DFT results

Formula & Method & Valence band lineup (film measured from the substrate) [eV] & Conduction band lineup (film measured from the substrate) [eV] \\
\hline
SiO$_{2}$ (100) (P4$_{1}$2$_{1}$2)/Cu$_{2}$ZnSiTe$_{4}$ (110) (I$\bar{4}$2m) junction & r²SCAN+rVV10 with HSE06 band edges & -4.67 & 2.01 \\
Al$_{4}$CO$_{4}$ (010) (Cmc2$_{1}$)/InP (100) (F$\bar{4}$3m) junction & r²SCAN+rVV10 with HSE06 band edges & -2.10 & 1.72 \\